Compound & System & Functional & Remark & E$_{slab}$+ads − E$_{slab}$ − E$_{ads}$,free [eV] \\
\hline
AlMe2Cl adsorbed on α-quartz SiO2(0001) with 9.7 geminal silanols per nm² & coverage 0.70 × 10¹⁴ cm⁻², molecular state & RPBE-D3//r2SCAN+rVV10 & the same calculation in r2SCAN+rVV10 missed its lab check; counts from the monomer, though the vapour can be largely dimers & -0.99 \\